Calculated properties

PBEsol+DMFT gives Al2Ru3B2 (Cmmm) a largest screened d-shell local moment in the paramagnetic phase of 0.106 μ_B, a largest instantaneous d-electron local moment of 1.488 μ_B and an effective mass enhancement of 1.143.

LDA gives a CdBaS2(001) slab (Pnma) (6.9 Å thin film) a calculated minimum direct energy gap of 2.205 eV.

PBEsol predicts that Al4RhIr3 (I4/mmm) has a formation enthalpy of -1.0 eV per atom.

PET-OMat-S (machine-learned potential) predicts that Rh2WMo3Ti6 (I4mm) has a volume per atom of 16 Å3/atom.

vdW-DF gives Ga2Co (Cmcm) a mean density of states in a window of roughly ±0.4 eV centred on EF of 0.426 states/eV per atom.

HSE06 predicts that Ag2TiTe3 (Cmc21) has a calculated energy band gap of 0.9 eV.

HSE06 gives a Na3SbCo2O6(010) slab (C2/m) (9.1 Å thin film) (remark: doubtful: it includes the strain energy of another functional's geometry) a surface energy of 0.7 J/m^2.

DD-r²SCANH gives a neutral Hg interstitial in CdHg4Zn3Te8 (Cmm2) (32-atom cell) (remark: doubtful) a net magnetic moment of the simulation cell (spin only) of 0.000 μ_B.

PBEsol predicts that La2CrGa6 (Fm-3m) (remark: not the ground state) has a maximum atom-resolved spin moment of 1.890 μ_B, a VRH Poisson's ratio of 0.267, a vL (polycrystal) of 4.384 km/s, an isotropic aggregate VS of 2.470 km/s and a Debye temperature derived from elastic moduli of 304.0 K.

PBEsol predicts that a Fe2USi2(100) slab (I4/mmm) (7.8 Å thin film) (remark: doubtful) has a work function of 4.4 eV.

PBEsol predicts that a CoMo4Ta5(110) slab (P4/mmm) (4.5 Å thin film) has a calculated energy band gap of 0.0 eV.

HSE12s gives Cu-site Pd in CuHf4P (P4/mcc) (on 1 of 4 sublattice sites) a mean density of states in a window of roughly ±0.4 eV centred on EF of 0.654 states/eV per atom.

r²SCAN+D3(BJ) gives neutral interstitial H in SnHf3Se8 (P2/m) (24-atom supercell) a displacement d_max of the most displaced host atom of 0.253 Å.

r²SCAN gives La5AgIn4 (P4/mmm) a mean density of states in a window of roughly ±0.2 eV centred on EF of 0.769 states/eV per atom.

r²SCAN+D3(BJ)-ATM predicts that PtCu2Al (C2/m) has a formation enthalpy of -0.4 eV per atom.

PBEsol gives a neutral P antisite on the As site (site 1 of 2) in Y8As4PSe3 (R-3m) (vs. pure elements, 32 atoms/cell) an E_f of -0.1 eV.